Task: estimate the r2SCAN meta-GGA result for KTlO2 (space group P63/mmc).
Answer: calculated smallest valence-to-conduction band gap at the same k-point 1.360 eV

Q: What does MACE-MPA-0 (machine-learned potential) give for Ti$_5$Ru$_3$ (space group P4/mmm, No. 123)?
A: The average volume per atom is 15.0 Å^3/atom.

Task: estimate the r2SCAN meta-GGA result for ordered LiHgP$_{0.5}$Sb$_{0.5}$ (space group R3m, No. 160) (-1% axial strain in the [1$\bar{1}$00] direction).
Answer: average volume per atom 21.9 Å^3/atom

Task: estimate the r²SCAN+rVV10 result for HfZrS3Te (space group P3m1).
Answer: density of states within about 0.2 eV of the Fermi energy 0.235 states/eV per atom

Task: estimate the DFT-LDA result for VP (space group P$\bar{6}$m2, No. 187).
Answer: calculated band gap E$_g$ 0.00 eV

Q: What does DFT-LDA give for Ag3CuS2 (space group R-3m)?
A: The softest optical mode frequency at q = 0 (negative if unstable) is -41.70 cm-1.

Q: What does r²SCAN+D3(BJ)-ATM give for ordered Mg$_2$In$_{0.5}$Ga$_{0.5}$AsN$_4$ (space group Pm, No. 6) (remark: doubtful: it includes the strain energy of another functional's geometry)?
A: The formation energy from the elements is -0.62 eV atom⁻¹.

Task: estimate the r2SCAN meta-GGA result for Rh2In2Sn (space group P-3m1) (+1.5% biaxial strain in the (0001) plane).
Answer: density of states within about 0.2 eV of the Fermi energy 0.432 states/eV per atom, E(ε) − E(0) 6.479 meV/atom and half-trace of the in-plane stress tensor (compression negative) 3.538 GPa

Q: What does DFT (PBEsol) give for AgCd$_2$AlSe$_4$ (space group I$\bar{4}$2m, No. 121)?
A: The electron effective mass is 0.09 mₑ.

Task: estimate the DFT (PBEsol) result for HfCo3Zn2 (space group P4/mmm).
Answer: compression modulus 180 GPa

Q: What does r2SCAN meta-GGA give for ordered Hf$_{0.5}$Ti$_{1.5}$N (space group Imma, No. 74)?
A: The average volume per atom is 13.1 Å^3/atom.

Task: estimate the HSE06 hybrid DFT result for Ag2ZnSnS4 (space group Pc) (-0.75% biaxial strain in the (001) plane).
Answer: unit-cell edge length a 6.578 Å, unit cell dimension b 6.830 Å, length of lattice vector c 10.56 Å, density 4.726 g/cm3, average nearest-neighbour interatomic distance 2.407 Å and shortest Sn nearest-neighbour distance 2.400 Å
In the lab, unstrained Ag2ZnSnS4 (pirquitasite, I-4) shows a density of 4.822 g/cm³ (calculated from X-ray cell, X-ray diffraction).